r²SCAN predicts that GdMnB2 in #62 has a ΔHf of -0.4 eV atom⁻¹.
r2SCAN+U predicts that CrTi2O5 in #10 has a ΔHf of -2.9 eV atom⁻¹.
r2SCAN+D4 predicts that Sb(NH3)Cl5 in Cm has a ΔHf of -0.7 eV atom⁻¹.
r²SCAN gives K2MnBH6 in P-3m1 a ΔHf of -0.1 eV atom⁻¹.
r²SCAN gives SrIn4 in I4/mmm a ΔHf of -0.4 eV atom⁻¹.
r2SCAN+D4 gives Pt3S2Cl2 in #71 a ΔHf of -0.6 eV atom⁻¹.
r²SCAN predicts that Tl-1201 (TlBa2CuO5) has a ΔHf of -1.7 eV atom⁻¹.
r²SCAN predicts that Mn4SbAs3 in #187 has a ΔHf of -0.4 eV atom⁻¹.
PBE predicts that double perovskite Ba2CoMoO6 has a ΔHf of -2.2 eV atom⁻¹.
PBE predicts that WSi in #141 has a ΔHf of 0.2 eV atom⁻¹.
PBE gives LiRh4Al8 in #139 a ΔHf of -0.7 eV atom⁻¹.
r2SCAN+U gives CoSbO4 in #22 a ΔHf of -1.4 eV atom⁻¹.